Computed values

| Formula | Symmetry | Method | Result |
|---|---|---|---|
| Fe-Ag-Al compound Fe₄AgAl₅ | P4/mmm | r2SCAN | minimum iron–aluminum bond distance d_min 2.48 Å; minimum silver–aluminum bond distance d_min 2.79 Å |
| Sr12Ag6In | Im-3 | r2SCAN | average net Bader charge per Sr atom 1.11 e; average net Bader charge per Ag atom -1.57 e; average net Bader charge per In atom -2.86 e |
| manganese americium oxide (MnAmO₃) | Pnma | r2SCAN+U | minimum manganese–oxygen bond distance d_min 1.92 Å; minimum americium–oxygen bond distance d_min 2.34 Å |
| magnesium aluminum germanide (MgAl₃Ge₃) | R3̄ | r2SCAN | average atomic basin volume of magnesium from Bader analysis 6.8 Å^3; average atomic basin volume of aluminum from Bader analysis 9.3 Å^3; average atomic basin volume of germanium from Bader analysis 37.1 Å^3 |